First-principles data

1. O on N's site with added H near the interface of pseudomorphic Al0.25Ga0.75N on GaN(0001), 4.2 Å into the GaN from its (0001) gallium-face interface with Al0.25Ga0.75N (interface 1): DFT (r2SCAN) (remark: one site in one model; the passivant doesn't stay bonded at the defect; this method missed its lab check) N-H bond length, charge state +2 1.031 Å, ν̃_harm(N-H), charge state +2 3254 cm^-1, anharmonic N-H stretch wavenumber, charge state +2 3075 cm^-1, harmonic N-D stretching-mode wavenumber in the +2 charge state 2377 cm^-1, N-D stretch frequency including anharmonicity, defect charge +2 2282 cm^-1